Simulation summary

PBE run on NaBiSe2 (P3m1) finished: m_h* (harmonic average over directions) = 0.304 mₑ, highest phonon frequency at q = 0 for the cell used in the calculation = 196.3 cm-1